| formula | space group | system | method | result |
|---|---|---|---|---|
| Cu₂GeSSe₂ | Cm | N_{S}, 1 in 6 | N12 | ΔE_sub 1.48 eV |
| intermetallic AuAgSn₂ | P2₁/m | - | r²SCAN+SOC | DOS within ~0.2 eV of E_F 0.406 states/eV per atom |